Calculated properties

clean Cu(111), reaction RuO4 → RuO3* + O* at a full inhibitor layer of pyrrole (bound by pyrrole → C4H4N* + ½ H2; 4.0 per nm²), less one molecule per cell,, 1.48 nm² cell / optB88-vdW//r2SCAN+rVV10 (remark: not checked against measurements) / transition-state energy (relative to the separated reactants) -1.71 eV / activation barrier (from the adsorbed state) 1.05 eV / shift of the transition-state energy by the inhibitor (inhibited less uninhibited surface, each at its best site) 0.18 eV
surface of dried amorphous SiO2, with exposed Si atoms under strain and 1.4 free OH per square nanometre, C atom (bonded to 2 H, C and N; one of 2 alike) of intact adsorbed SiMe3(NEt2), coverage 0.69 per nm² / HSE06 ΔSCF on r2SCAN+rVV10 geometries (remark: not checked against measurements; one small patch, and a learned potential made the glass; the surface is metastable, as it has a lower form) / core-level C 1s binding-energy shift (relative to C bonded to 2 H, N and C in gaseous SiMe3(NEt2)) 0.70 eV
zinc-blende Ge0.5Si0.5, Nb_Si / HSE06 hybrid DFT / distance from the Nb atom to its nearest neighbour, Ge (charge +1) 2.49 Å / displacement of the Nb atom from the lattice site (charge +1) 0.91 Å / distance from the Nb atom to its nearest neighbour, Ge (charge 0) 2.49 Å / displacement of the Nb atom from the lattice site (charge 0) 0.64 Å / distance from the Nb atom to its nearest neighbour, Ge (charge -1) 2.49 Å / displacement of the Nb atom from the lattice site (charge -1) 0.12 Å
additional vanadium atom in the amorphous TiN matrix, relaxed from the largest voids, mean over sites / PBEsol on r2SCAN geometries (remark: the same calculation in r2SCAN missed its lab check; a learned potential made the glass; the electronic state varies in some hops; single hops understate the barrier to diffusion) / barrier of the easiest single hop 1.91 eV / solution energy at the easiest hop's saddle (against bulk V) 1.27 eV
AlHF2/Rh(111) / rev-vdW-DF2 (remark: this method missed its lab check; a bond is so stretched that an adsorbate may be little more than its pieces) / adsorption energy (negative if bound) -2.34 eV / formation energy (against Al(s), HF(g) and H2(g)) -4.55 eV
amorphous indium-zinc oxide (1:2 In:Zn), Zn atom (bonded to 3 O; to 4 O without the defect; 2.56 Å from the defect) at an O vacancy (charge 0; the missing O was bonded to 1 In and 3 Zn; nearest metals In at 1.9 Å, Zn at 2.0 Å, Zn at 2.5 Å, Zn at 2.6 Å and Zn at 3.3 Å) / r2SCAN meta-GGA (remark: such values missed their lab check; a learned potential made the glass; the structure isn't a minimum in HSE06; includes a lasting rearrangement of the glass) / quadrupole coupling C_Q of ⁶⁷Zn 55.7 MHz / field-gradient asymmetry η 0.01
C (carbon) [Fd-3m], Pt_C, charge +2, no free-carrier scattering, 1e20 defects/cm³ / r2SCAN + T-matrix and Boltzmann transport (remark: this method missed its lab check on dopants that give free carriers) / reduction of the lattice thermal conductivity at 300 K 80 % / added thermal resistivity at 300 K 1.7 m K/kW
N on O's site in amorphous In-Ga-Zn oxide (In:Ga:Zn = 3:1:1), at an O site originally bonded to In at 2.10 Å, In at 2.18 Å, In at 2.23 Å, In at 2.40 Å / r2SCAN meta-GGA (remark: a learned potential made the glass; not checked against measurements, and a related check on crystals missed; a single hole may be bound too weakly; one site in one model) / transition level below conduction band (+1/0) 1.13 eV / transition level below conduction band (0/-1) 0.68 eV / transition level above valence band (+1/0) 0.09 eV / transition level above valence band (0/-1) 0.55 eV